Simulation summary

[r2SCAN+rVV10] monoclinic K₂Ag₂CaCl₆ (#12): electron DOS effective mass = 0.51 m0, effective density of states in the conduction band at 300 K = 9.1e+18 cm⁻³, energy separation to the next conduction band = 1.65 eV, m_h = 2.5 m0, hole density-of-states effective mass = 3.4 m0, effective density of states in the valence band at 300 K = 1.6e+20 cm⁻³
[r²SCAN] cubic MgCdCr₄Se₈ (#216): electron DOS effective mass = 0.77 m0, effective density of states in the conduction band at 300 K = 1.7e+19 cm⁻³, energy distance to the next-lowest conduction band with the same spin orientation = 0.16 eV, energy of the opposite-spin conduction band minimum above the CBM = 0.34 eV, m_h = 2.9 m0, hole density-of-states effective mass = 4.8 m0
[r2SCAN+rVV10] monoclinic C₈H₅F₃O₂ (#14): electron DOS effective mass = 9.7 m0, effective density of states in the conduction band at 300 K = 7.6e+20 cm⁻³, energy separation to the next conduction band = 0.00 eV, m_h = 2.7 m0, hole density-of-states effective mass = 7.0 m0, effective density of states in the valence band at 300 K = 4.7e+20 cm⁻³
[r2SCAN+rVV10] monoclinic C₅H₁₀F₂N₂ (#15): electron DOS effective mass = 5.4 m0, effective density of states in the conduction band at 300 K = 3.1e+20 cm⁻³, energy separation to the next conduction band = 0.07 eV, m_h = 4.3 m0, hole density-of-states effective mass = 8.1 m0, effective density of states in the valence band at 300 K = 5.7e+20 cm⁻³
[r²SCAN] BiGaF6 (R-3): electron DOS effective mass = 0.81 m0, effective density of states in the conduction band at 300 K = 1.8e+19 cm⁻³, energy separation to the next conduction band = 1.63 eV, m_h = 2.8 m0, hole density-of-states effective mass = 7.3 m0, effective density of states in the valence band at 300 K = 5e+20 cm⁻³
[r2SCAN+rVV10] rhombohedral CdGaSbS (#160): electron DOS effective mass = 0.12 m0, effective density of states in the conduction band at 300 K = 1e+18 cm⁻³, energy separation to the next conduction band = 0.92 eV, m_h = 0.35 m0, hole density-of-states effective mass = 0.85 m0, effective density of states in the valence band at 300 K = 2e+19 cm⁻³
[r²SCAN] perovskite-type RbNbO3 (Amm2): electron DOS effective mass = 0.73 m0, effective density of states in the conduction band at 300 K = 1.6e+19 cm⁻³, energy separation to the next conduction band = 0.35 eV, m_h = 2.1 m0, hole density-of-states effective mass = 4.1 m0, effective density of states in the valence band at 300 K = 2.1e+20 cm⁻³
[r2SCAN+rVV10] orthorhombic TlPdPaS₃ (#63): electron DOS effective mass = 11 m0, effective density of states in the conduction band at 300 K = 9.5e+20 cm⁻³, energy separation to the next conduction band = 0.00 eV, m_h = 1.6 m0, hole density-of-states effective mass = 2.1 m0, effective density of states in the valence band at 300 K = 7.5e+19 cm⁻³
[r2SCAN+U] orthorhombic FeGaF₅ (#71): electron DOS effective mass = 0.51 m0, effective density of states in the conduction band at 300 K = 9.1e+18 cm⁻³, energy distance to the next-lowest conduction band with the same spin orientation = 0.66 eV, hole density-of-states effective mass = 41 m0, effective density of states in the valence band at 300 K = 6.6e+21 cm⁻³, spacing between the uppermost valence band and the next one of like spin = 1.70 eV
[r²SCAN] hexagonal Rb₂TcH₉ (#189): electron DOS effective mass = 8.8 m0, effective density of states in the conduction band at 300 K = 6.6e+20 cm⁻³, energy separation to the next conduction band = 0.01 eV, m_h = 12 m0, hole density-of-states effective mass = 13 m0, effective density of states in the valence band at 300 K = 1.1e+21 cm⁻³
[r2SCAN+rVV10] Ca6As2PCl3 (C2/m): electron DOS effective mass = 1.2 m0, effective density of states in the conduction band at 300 K = 3.1e+19 cm⁻³, energy separation to the next conduction band = 0.50 eV, m_h = 1.8 m0, hole density-of-states effective mass = 2.6 m0, effective density of states in the valence band at 300 K = 1.1e+20 cm⁻³
[r²SCAN] orthorhombic LaErO₃ (#62): electron DOS effective mass = 3.5 m0, effective density of states in the conduction band at 300 K = 1.6e+20 cm⁻³, energy separation to the next conduction band = 0.10 eV, m_h = 2.8 m0, hole density-of-states effective mass = 7.3 m0, effective density of states in the valence band at 300 K = 5e+20 cm⁻³
[r²SCAN] monoclinic KThReN₄ (#11): electron DOS effective mass = 1.7 m0, effective density of states in the conduction band at 300 K = 5.4e+19 cm⁻³, energy separation to the next conduction band = 0.25 eV, m_h = 7.7 m0, hole density-of-states effective mass = 15 m0, effective density of states in the valence band at 300 K = 1.5e+21 cm⁻³
[r²SCAN] tetragonal Zr₂OsPdSb₂ (#122): electron DOS effective mass = 1.4 m0, effective density of states in the conduction band at 300 K = 4.1e+19 cm⁻³, energy separation to the next conduction band = 0.00 eV, m_h = 1.3 m0, hole density-of-states effective mass = 4.7 m0, effective density of states in the valence band at 300 K = 2.6e+20 cm⁻³
[r²SCAN] monoclinic BaIr₄S₈ (#12): electron DOS effective mass = 2.8 m0, effective density of states in the conduction band at 300 K = 1.2e+20 cm⁻³, energy separation to the next conduction band = 0.41 eV, m_h = 3.0 m0, hole density-of-states effective mass = 3.3 m0, effective density of states in the valence band at 300 K = 1.5e+20 cm⁻³
[r2SCAN+rVV10] monoclinic CaCeAc₂P₄ (#10): electron DOS effective mass = 0.59 m0, effective density of states in the conduction band at 300 K = 1.1e+19 cm⁻³, energy separation to the next conduction band = 0.15 eV, m_h = 0.73 m0, hole density-of-states effective mass = 1.1 m0, effective density of states in the valence band at 300 K = 3.1e+19 cm⁻³
[r2SCAN+rVV10] C6H10EuN3O11P2 (C2/c): electron DOS effective mass = 19 m0, effective density of states in the conduction band at 300 K = 2.1e+21 cm⁻³, energy distance to the next-lowest conduction band with the same spin orientation = 0.01 eV, m_h = 37 m0, hole density-of-states effective mass = 18 m0, effective density of states in the valence band at 300 K = 1.9e+21 cm⁻³
[r2SCAN+rVV10] La2SeS2 (Cmc21): electron DOS effective mass = 0.44 m0, effective density of states in the conduction band at 300 K = 7.4e+18 cm⁻³, energy separation to the next conduction band = 0.99 eV, m_h = 0.87 m0, hole density-of-states effective mass = 1.5 m0, effective density of states in the valence band at 300 K = 4.4e+19 cm⁻³
[r2SCAN+rVV10] triclinic C₁₆H₁₆N₄O₄ (#2): electron DOS effective mass = 4.7 m0, effective density of states in the conduction band at 300 K = 2.6e+20 cm⁻³, energy separation to the next conduction band = 0.83 eV, m_h = 5.7 m0, hole density-of-states effective mass = 7.1 m0, effective density of states in the valence band at 300 K = 4.7e+20 cm⁻³
[r2SCAN+rVV10] Hg3SbI3 (Pm): electron DOS effective mass = 0.19 m0, effective density of states in the conduction band at 300 K = 2.1e+18 cm⁻³, energy separation to the next conduction band = 0.73 eV, m_h = 0.20 m0, hole density-of-states effective mass = 0.60 m0, effective density of states in the valence band at 300 K = 1.2e+19 cm⁻³
[r2SCAN+rVV10] Si2Te3S (Cm): electron DOS effective mass = 0.55 m0, effective density of states in the conduction band at 300 K = 1e+19 cm⁻³, energy separation to the next conduction band = 1.75 eV, m_h = 1.4 m0, hole density-of-states effective mass = 2.4 m0, effective density of states in the valence band at 300 K = 9.2e+19 cm⁻³
[r²SCAN] monoclinic Ag₃OF₂ (#12): electron DOS effective mass = 1.5 m0, effective density of states in the conduction band at 300 K = 4.6e+19 cm⁻³, energy distance to the next-lowest conduction band with the same spin orientation = 0.08 eV, m_h = 2.4 m0, hole density-of-states effective mass = 4.0 m0, effective density of states in the valence band at 300 K = 2e+20 cm⁻³
[r2SCAN+U] triclinic FeSnF₄ (#2): electron DOS effective mass = 0.65 m0, effective density of states in the conduction band at 300 K = 1.3e+19 cm⁻³, energy distance to the next-lowest conduction band with the same spin orientation = 0.50 eV, m_h = 45 m0, hole density-of-states effective mass = 21 m0, effective density of states in the valence band at 300 K = 2.3e+21 cm⁻³
[r²SCAN] HfH2Se (R3m): electron DOS effective mass = 2.1 m0, effective density of states in the conduction band at 300 K = 7.5e+19 cm⁻³, energy separation to the next conduction band = 0.00 eV, m_h = 0.59 m0, hole density-of-states effective mass = 1.7 m0, effective density of states in the valence band at 300 K = 5.7e+19 cm⁻³